Computed values

Q: What does DFT-r2SCAN give for Hf2Mo3N4 (hafnium molybdenum nitride) (space group P-3m1, no. 164)?
A: The formation energy is -0.99 eV per atom.